| Compound | Symmetry | Method | Result |
|---|---|---|---|
| ZrRuAl2 | F-43m | PBEsol | lowest optical phonon at the zone centre (negative if imaginary) 161.1 cm⁻¹; mean lattice thermal conductivity at 300 K 6.404 W/(m K); mean lattice thermal conductivity at 300 K with a single isotope of each element 6.486 W/(m K) |
| rhombohedral Al7AsP2Sb4 | R3m, No. 160 | PBEsol | calculated band gap 0.33 eV |
| monoclinic In6Sb3SeTe2 | C2/m, No. 12 | HSE06 | density of states within about 0.4 eV of the Fermi level 0.290 states/eV per atom |
| monoclinic BaSe3Si | C2/m, No. 12 | LDA | volume 26.7 Å³/atom |